First-principles data

When C2H3N3 binding to [Co(H2O)6]²⁺ in water (giving [Co(C2H3N3)(H2O)5]²⁺ + H2O) (ligand, in any protonation state: 1,2,4-triazole) is calculated with r2SCAN-D4/SMD//B3LYP-D4 with 12 explicit outer waters (remark: the same calculation in ωB97M-V/SMD missed its lab check; the method's mean absolute error on like measurements is 1.9 log units), the binding constant expressed as log10 K at 25 °C is 2.6. We ran r2SCAN-D4/SMD//B3LYP-D4 with 12 explicit outer waters on the reaction [Co(H2O)6]²⁺ + NCS⁻ ⇌ [Co(NCS)(H2O)5]⁺ + H2O in aqueous solution (ligand, in any protonation state: thiocyanate) (remark: the same calculation in ωB97M-V/SMD missed its lab check; the method's mean absolute error on like measurements is 1.9 log units) and found that its binding constant expressed as log10 K at 25 °C is 5.0. When [ScF2(H2O)4]+ + F- = [ScF3(H2O)3] + H2O (aqueous) is calculated with ωB97M-V/SMD//B3LYP-D4 with 12 explicit outer waters plus a DLPNO-CCSD(T) correction found without them (remark: the same calculation in ωB97M-V/SMD missed its lab check; the method's mean absolute error on like measurements is 2.3 log units), the binding constant expressed as log10 K at 25 °C is 2.8. We ran PBE0-D3(BJ)/SMD//B3LYP-D4 with no outer waters on the formation of [Fe(C3H7NO2)(OH)(H2O)4]²⁺ from [Fe(H2O)6]³⁺ and C3H6NO2⁻ in aqueous solution with release of H2O (ligand, in any protonation state: β-alaninate) (remark: the same calculation in ωB97M-V/SMD missed its lab check; the method's mean absolute error on like measurements is 8.8 log units) and found that its binding constant expressed as log10 K at 25 °C is 26.6. We ran PBE0-D3(BJ)/SMD//B3LYP-D4 with no outer waters on [Zn(H2O)6]²⁺ + C4H5NO4²⁻ = [Zn(C4H5NO4)(H2O)3] + 3 H2O (aqueous) (ligand, in any protonation state: L-aspartate) (remark: the same calculation in ωB97M-V/SMD missed its lab check; the method's mean absolute error on like measurements is 8.8 log units) and found that its binding constant expressed as log10 K at 25 °C is 19.7. When the aqueous equilibrium [Cu(HO2)(H2O)4]⁺ + HO2⁻ ⇌ [Cu(HO2)2(H2O)3] + H2O (ligand, in any protonation state: peroxide) is calculated with ωB97M-V/C-PCM//B3LYP-D4 with no outer waters (remark: the same calculation in ωB97M-V/SMD missed its lab check), the binding constant expressed as log10 K at 25 °C is 17.5. When the reaction [Cu(H2O)6]²⁺ + C6H5O⁻ ⇌ [Cu(C6H5O)(H2O)5]⁺ + H2O in aqueous solution (ligand, in any protonation state: phenolate) is calculated with ωB97M-V/C-PCM//B3LYP-D4 with no outer waters (remark: the same calculation in ωB97M-V/SMD missed its lab check), the binding constant expressed as log10 K at 25 °C is 16.0. When C2H4N4 binding to [Ni(H2O)6]²⁺ in water (giving [Ni(C2H4N4)(H2O)5]²⁺ + H2O) (ligand, in any protonation state: 3-amino-1,2,4-triazole) is calculated with ωB97M-V/C-PCM//B3LYP-D4 with no outer waters (remark: the same calculation in ωB97M-V/SMD missed its lab check), the binding constant expressed as log10 K at 25 °C is 5.0. When the aqueous equilibrium [Fe(CN)4(H2O)2]²⁻ + CN⁻ ⇌ [Fe(CN)5(H2O)]³⁻ + H2O (ligand, in any protonation state: cyanide) is calculated with r2SCAN-D4/SMD//B3LYP-D4 with no outer waters (remark: the same calculation in ωB97M-V/SMD missed its lab check; the method's mean absolute error on like measurements is 8.8 log units; a species may have a lower form), the binding constant expressed as log10 K at 25 °C is 13.4. We ran r2SCAN-D4/SMD//B3LYP-D4 with no outer waters on the aqueous equilibrium [Zn(H2O)6]²⁺ + C7H6N2 ⇌ [Zn(C7H6N2)(H2O)5]²⁺ + H2O (ligand, in any protonation state: benzimidazole) (remark: the same calculation in ωB97M-V/SMD missed its lab check; the method's mean absolute error on like measurements is 8.8 log units) and found that its binding constant expressed as log10 K at 25 °C is 2.1. When the aqueous equilibrium [Ru(NH3)(H2O)5]³⁺ + NH3 ⇌ [Ru(NH3)2(H2O)4]³⁺ + H2O is calculated with PBE0-D3(BJ)/SMD//B3LYP-D4 with no outer waters (remark: the same calculation in ωB97M-V/SMD missed its lab check; the method's mean absolute error on like measurements is 8.8 log units), the binding constant expressed as log10 K at 25 °C is 12.5. We ran LC-ωPBE-D3(BJ)/SMD//B3LYP-D4 with no outer waters on the aqueous equilibrium [Co(H2O)6]³⁺ + H2PO4⁻ ⇌ [Co(H2PO4)(H2O)5]²⁺ + H2O (ligand, in any protonation state: phosphate) (remark: the same calculation in ωB97M-V/SMD missed its lab check; the method's mean absolute error on like measurements is 8.8 log units) and found that its binding constant expressed as log10 K at 25 °C is 12.5. When the reaction [Co(H2O)6]²⁺ + C5H7O2⁻ ⇌ [Co(C5H7O2)(H2O)4]⁺ + 2 H2O in aqueous solution (ligand, in any protonation state: acetylacetonate) is calculated with PBE0-D3(BJ)/SMD//B3LYP-D4 with no outer waters (remark: the same calculation in ωB97M-V/SMD missed its lab check; the method's mean absolute error on like measurements is 8.8 log units), the binding constant expressed as log10 K at 25 °C is 14.4. When [Al(H2O)6]³⁺ + NH2OH ⇌ [Al(NH2OH)(H2O)5]³⁺ + H2O in water (ligand, in any protonation state: hydroxylamine) is calculated with ωB97M-V/C-PCM//B3LYP-D4 with no outer waters (remark: the same calculation in ωB97M-V/SMD missed its lab check), the binding constant expressed as log10 K at 25 °C is 6.8. When the aqueous equilibrium [Zn(H2O)6]²⁺ + Br⁻ ⇌ [ZnBr(H2O)5]⁺ + H2O is calculated with LC-ωPBE-D3(BJ)/SMD//B3LYP-D4 with no outer waters (remark: the same calculation in ωB97M-V/SMD missed its lab check; the method's mean absolute error on like measurements is 8.8 log units), the binding constant expressed as log10 K at 25 °C is 6.5. When [Cd(H2O)7]²⁺ + C4H4O6²⁻ = [Cd(C4H4O6)(H2O)5] + 2 H2O (aqueous) (ligand, in any protonation state: L-tartrate) is calculated with ωB97M-V/C-PCM//B3LYP-D4 with no outer waters (remark: the same calculation in ωB97M-V/SMD missed its lab check), the binding constant expressed as log10 K at 25 °C is 11.5. We ran ωB97M-V/SMD//B3LYP-D4 with 12 explicit outer waters on the aqueous equilibrium [Ga(NH3)3(H2O)3]³⁺ + NH3 ⇌ [Ga(NH3)4(H2O)2]³⁺ + H2O (remark: this method missed its lab check; the method's mean absolute error on like measurements is 1.8 log units) and found that its binding constant expressed as log10 K at 25 °C is 2.4 and its ΔrG° at 25 °C is -13.5 kJ mol⁻¹. We ran PBE0-D3(BJ)/SMD//B3LYP-D4 with 12 explicit outer waters on NH3 binding to [Mn(H2O)6]²⁺ in water (giving [Mn(NH3)(H2O)5]²⁺ + H2O) (remark: the same calculation in ωB97M-V/SMD missed its lab check; the method's mean absolute error on like measurements is 2.2 log units) and found that its binding constant expressed as log10 K at 25 °C is 3.6. When the binding of C2O4²⁻ to [Zn(C2O4)(H2O)4] in water to give [Zn(C2O4)2(H2O)]²⁻ and 3 H2O (ligand, in any protonation state: oxalate) is calculated with ωB97M-V/SMD//B3LYP-D4 with 12 explicit outer waters plus a DLPNO-CCSD(T) correction found without them (remark: the same calculation in ωB97M-V/SMD missed its lab check; the method's mean absolute error on like measurements is 2.3 log units), the binding constant expressed as log10 K at 25 °C is 5.1. When [Cu(H2O)6]²⁺ + C2O4²⁻ = [Cu(C2O4)(H2O)4] + 2 H2O (aqueous) (ligand, in any protonation state: oxalate) is calculated with PBE0-D3(BJ)/SMD//B3LYP-D4 with 12 explicit outer waters (remark: the same calculation in ωB97M-V/SMD missed its lab check; the method's mean absolute error on like measurements is 2.2 log units), the binding constant expressed as log10 K at 25 °C is 11.2. When the aqueous equilibrium [Cu(H2O)6]²⁺ + HPO4²⁻ ⇌ [Cu(HPO4)(H2O)4] + 2 H2O (ligand, in any protonation state: phosphate) is calculated with ωB97M-V/SMD//B3LYP-D4 with no outer waters (remark: this method missed its lab check; the method's mean absolute error on like measurements is 8.1 log units), the binding constant expressed as log10 K at 25 °C is 16.0 and the ΔrG° at 25 °C is -91.4 kJ mol⁻¹. When the formation of [Bi(H3SiO4)(H2O)7]²⁺ from [Bi(H2O)8]³⁺ and H3SiO4⁻ in aqueous solution with release of H2O (ligand, in any protonation state: silicate) is calculated with ωB97M-V/SMD//B3LYP-D4 with no outer waters (remark: this method missed its lab check; the method's mean absolute error on like measurements is 8.1 log units), the binding constant expressed as log10 K at 25 °C is 16.2 and the ΔrG° at 25 °C is -92.7 kJ mol⁻¹. We ran r2SCAN-D4/SMD//B3LYP-D4 with no outer waters on NH3 binding to [VO(H2O)5]²⁺ in water (giving [VO(NH3)(H2O)4]²⁺ + H2O) (remark: the same calculation in ωB97M-V/SMD missed its lab check; the method's mean absolute error on like measurements is 8.8 log units) and found that its binding constant expressed as log10 K at 25 °C is 6.7. When the formation of [Ru(C2H3N3)(OH)(H2O)4]²⁺ from [Ru(H2O)6]³⁺ and C2H2N3⁻ in aqueous solution with release of H2O (ligand, in any protonation state: 1,2,4-triazole) is calculated with r2SCAN-D4/SMD//B3LYP-D4 with no outer waters (remark: the same calculation in ωB97M-V/SMD missed its lab check; the method's mean absolute error on like measurements is 8.8 log units), the binding constant expressed as log10 K at 25 °C is 32.4.